compound; symmetry; functional; magnetic moment per atom [Bohr magnetons per atom]
La7Ni9 intermetallic; Pm-3m, #221; r2SCAN meta-GGA; 0.00
CuTlSb2Se4; R3m, #160; r2SCAN meta-GGA; 0.00
CaMg2Pd; Cmcm; r2SCAN meta-GGA; 0.00
scandium iridium gallium germanide Sc3IrGa3Ge2; Ima2, #46; r2SCAN meta-GGA; 0.00
calcium yttrium selenide CaY2Se4; Imma, #74; r2SCAN meta-GGA; 0.00
sodium lutetium oxide NaLuO2; P6_3/mmc, #194; r2SCAN meta-GGA; 0.00
NbOBrF2; P2_1, #4; r²SCAN+rVV10; 0.00
thallium lead copper oxide TlPbCuO2; P2_1/m, #11; r²SCAN+rVV10; 0.00